First-principles data

Ca2YF7 (calcium yttrium fluoride) in Immm, No. 71; r2SCAN meta-GGA; bulk modulus 104 GPa
Li6Si2O7 in P-421m; r2SCAN+rVV10; bulk modulus 72 GPa
strontium titanium trioxide in R3m, No. 160; r2SCAN meta-GGA; bulk modulus 157 GPa; vs experiment: SrTiO3 (cubic perovskite, Pm-3m): bulk modulus = 174.2 GPa (calculated from measured elastic constants)
V3Mn6AlSi2 (vanadium manganese aluminum silicide) in Immm, No. 71; r2SCAN meta-GGA; bulk modulus 111 GPa
Hf3ZrTiZn4 in I4mm, no spin; r2SCAN meta-GGA; bulk modulus 121 GPa
CdPd2Te3 (cadmium palladium telluride) in P-3m1, No. 164; r2SCAN+rVV10; bulk modulus 60 GPa
CsHo3Te5 (cesium holmium telluride) in Pnma, No. 62; r2SCAN+rVV10; bulk modulus 27 GPa
Cu4TiS4 (copper titanium sulfide) in I-42m, No. 121; r2SCAN meta-GGA; bulk modulus 74 GPa
K2BaWO5 in Imm2; r2SCAN meta-GGA; bulk modulus 61 GPa
sodium aurate in Cmcm, No. 63; r2SCAN+rVV10; bulk modulus 56 GPa
Ti2MoAl intermetallic in I4/mmm, No. 139; r2SCAN meta-GGA; bulk modulus 156 GPa
Be6NiBC2 in I4/mmm, No. 139, spin polarisation off; r2SCAN meta-GGA; bulk modulus 200 GPa
BaYbMg4P4 in P-3m1; r2SCAN meta-GGA; bulk modulus 59 GPa
TiNiP in Pnma; r2SCAN meta-GGA; bulk modulus 205 GPa
Na2MgCl4 in Pbam; r2SCAN meta-GGA; bulk modulus 30 GPa
YV2Al4 intermetallic in I4/mmm, No. 139; r2SCAN meta-GGA; bulk modulus 120 GPa
AgYTe2 (silver yttrium telluride) in R-3m, No. 166; r2SCAN meta-GGA; bulk modulus 50 GPa
strontium carbonate in P2_1/m, No. 11; r2SCAN meta-GGA; bulk modulus 63 GPa; vs experiment: SrCO3 (strontianite, Pnma): bulk modulus = 58 GPa (diamond-anvil direct volume measurement)
NaMo2O4 in P-1; r2SCAN+rVV10; bulk modulus 100 GPa
LiEu2Cd intermetallic in I4/mmm, No. 139; r2SCAN meta-GGA; bulk modulus 24 GPa
CsCl-type MgGd; GGA-PBE; bulk modulus 37 GPa
La2Mn3O9 in P-3m1; r2SCAN meta-GGA; bulk modulus 206 GPa
half-Heusler BiPtGd; r2SCAN+rVV10; bulk modulus 99 GPa
RbYC2O6 in R-3m, No. 166; r2SCAN meta-GGA; bulk modulus 43 GPa
GdNiZn intermetallic in P-62m, No. 189; GGA-PBE; bulk modulus 82 GPa
LiSc3C4 (lithium scandium carbide) in Immm, No. 71; r2SCAN meta-GGA; bulk modulus 138 GPa
Lu2CSb in P6_3/mmc, No. 194; r2SCAN meta-GGA; bulk modulus 98 GPa
NiPdF6 (nickel palladium fluoride) in R-3, No. 148; r2SCAN meta-GGA; bulk modulus 52 GPa
YAuGe (yttrium gold germanide) in P6_3mc, No. 186; r2SCAN meta-GGA; bulk modulus 101 GPa
Li5AuAs2 (lithium gold arsenide) in P6_3/mmc, No. 194; r2SCAN meta-GGA; bulk modulus 40 GPa
ordered Mg0.5Cd0.5Pd in P4/mmm, No. 123, spin polarisation off; r2SCAN meta-GGA; bulk modulus 116 GPa
V3Re3Os2B4 (vanadium rhenium osmium boride) in P1, No. 1, spin polarisation off; r2SCAN meta-GGA; bulk modulus 349 GPa